DFT results

[r²SCAN] ordered In0.6Ga0.4As(100) slab (space group C2), slab thickness = 4.7 Å: surface energy γ = 0.99 J/m2